Calculated properties

| Formula | System | Theory | Remark | Result |
|---|---|---|---|---|
| TaCl5* → TaCl4* + Cl* over Si-terminated TaSi2(10-12) in the presence of 6.5 CH3 per nm² | surface cell area 1.53 nm² | harmonic transition-state theory on r2SCAN+rVV10//rev-vdW-DF2 | the same calculation in rev-vdW-DF2 missed its lab check on clean surfaces' barriers; the surface itself rearranges; the layer rearranges into a higher form than its reference, and a lower one may exist; getting through the layer probably has a higher barrier; no saddle, and the path may rise further; may be too fast, as any rise to the separated fragments isn't counted | log₁₀ of the forward rate constant k_f (s⁻¹) at 200 °C 2.6; log₁₀ of the forward rate constant k_f (s⁻¹) at 300 °C 3.8; log₁₀ of the forward rate constant k_f (s⁻¹) at 400 °C 4.7; decadic logarithm of the reactive sticking coefficient at 300 °C in the absence of blocking by the layer -6.4 |
| low-cristobalite SiO2(101) (single-silanol coverage: 4.9 nm⁻²) | band of the O-H stretch of OH bonded to Hf (the 2nd highest in wavenumber of 3 such; one mode per cell) at the reacting site after the step O-Hf(NEtMe)(OH)2* + H2O → O-Hf(OH)3* + HNEtMe (earlier: Hf(NEtMe)4 binds at O-H and loses NEtMe as HNEtMe, then H2O replaces the grafted group's NEtMe with OH, releasing HNEtMe (twice)), cell area 1.6 nm² | rev-vdW-DF2 | not checked against measurements; the product may have lower forms | integrated IR absorption intensity per cell, polarised along the surface normal 1.0 km/mol |